GGA-PBE gives CaNi2 (space group P63/mmc, No. 194) a density of 5.58 g/cm³, an energy above competing phases of 22 meV/atom, a cohesive energy of 3.98 eV/atom and a states at Fermi level of 0.81 per eV per atom. r2SCAN meta-GGA predicts that Li2Mg4Ni9P3 (space group P-3m1) has a density of 5.51 g/cm³, a cohesive energy of 3.93 eV/atom and a states at Fermi level of 0.28 per eV per atom. r2SCAN meta-GGA predicts that Ti2NbRh3As3 (space group Imm2, No. 44) has a density of 7.81 g/cm³, a cohesive energy of 5.35 eV/atom and a states at Fermi level of 0.838 per eV per atom. r2SCAN meta-GGA gives HfBe2C2 (space group P-3m1, No. 164) a density of 7.97 g/cm³, an energy above competing phases of 54 meV/atom, a cohesive energy of 6.39 eV/atom and a states at Fermi level of 0.05 per eV per atom.